First-principles data

We ran r2SCAN+D3(BJ) on ordered In0.75Ga0.25Se0.75S0.25 (R3m, No. 160) (sheared by +2.4% between the [11-20] and [0001] axes) and found that its calculated minimum direct band gap is 0.906 eV.